Simulation summary

## Mg4Ag5Bi in P4/mmm
DFT-r2SCAN results
elastic constant C11: 82.2 GPa
elastic constant C12: 64.5 GPa
elastic constant C13: 61.3 GPa
elastic constant C33: 84.2 GPa
elastic constant C44: 28.2 GPa
elastic constant C66: 43.6 GPa

## intermetallic La3IrIn5 in #189
DFT-r2SCAN results
elastic constant C11: 105 GPa
elastic constant C12: 41.0 GPa
elastic constant C13: 45.1 GPa
elastic constant C33: 110 GPa
elastic constant C44: 50.3 GPa

## intermetallic BaSrSn2 in #26
DFT-r2SCAN results
elastic constant C11: 67.9 GPa
elastic constant C12: 19.0 GPa
elastic constant C13: 19.7 GPa
elastic constant C22: 54.2 GPa
elastic constant C23: 21.6 GPa
elastic constant C33: 59.6 GPa

## iridium palladium boride IrPd3B2 in #12
DFT-r2SCAN results
elastic constant C11: 278 GPa
elastic constant C12: 199 GPa
elastic constant C13: 134 GPa
elastic constant C22: 224 GPa
elastic constant C23: 140 GPa
elastic constant C33: 338 GPa

## antiferroelectric potassium cyanide
DFT-r2SCAN results
elastic constant C44: 2.9 GPa
elastic constant C55: 4.1 GPa
elastic constant C66: 4.6 GPa

## C8H20Br2CoO6 in #2
r²SCAN+rVV10 results
elastic constant C44: 7.9 GPa
elastic constant C55: 9.1 GPa
elastic constant C66: 15.2 GPa
elastic constant C14: -1.5 GPa
elastic constant C15: 1.7 GPa
elastic constant C16: 9.4 GPa

## NH4InCl4 in #88
r²SCAN+rVV10 results
elastic constant C11: 23.5 GPa
elastic constant C12: 13.6 GPa
elastic constant C13: 12.4 GPa
elastic constant C33: 26.1 GPa
elastic constant C44: 6.5 GPa
elastic constant C66: 8.8 GPa

## gold niobium sulfide AuNb2S6 in #12
r²SCAN+rVV10 results
elastic constant C46: -2.4 GPa